Simulation summary

Crystal, Symmetry, Case, Method, Binding energy of one added H atom [eV], Volume that one added H atom takes up [Å³], Change of the cell's net moment with one H atom added [μB]
C14 YMg₂, #194, Hᵢ defect, r2SCAN, 0.58, 1.0, 0.00